## trigonal K2IrF6 in P-3m1, no. 164
hybrid DFT (HSE06) results
computed energy band gap: 2.14 eV